First-principles data

When a neutral sulfur-on-tin antisite defect (S_Sn) in TiSnS2Se2 (#156) (supercell of 24 atoms) is calculated with r2SCAN+D3(BJ), the average outward relaxation of the first-neighbor shell around the defect is -0.073 Å and the displacement d_max of the most displaced host atom is 0.079 Å.
When a neutral O interstitial in MgCd2ZnO4 (Pm) (32-atom cell) is calculated with HSE06@PBE, the theoretical maximum gap around the Fermi energy is 2.114 eV and the theoretical energy of the lowest unoccupied state relative to the highest occupied state is 2.114 eV.